crystal; system; method; remark; ¹¹⁵In HFC tensor principal value closest to zero [MHz]; A(¹¹⁵In) principal value (second largest in magnitude) [MHz]; ¹¹⁵In hyperfine A-tensor eigenvalue with the largest absolute value [MHz]
c-In2O3; point defect Au_{In}, charge +1, spin 1/2, on the In site with 6 O at a mean 2.18 Å, about Ci symmetry, nucleus: In with 6 O at 2.11 to 2.23 Å, 3.84 Å from the atom with the most spin, mean of 2 alike; HSE06; "this charge is never the stable one; the isotropic part lacks core polarization"; -4.00; -5.56; -5.84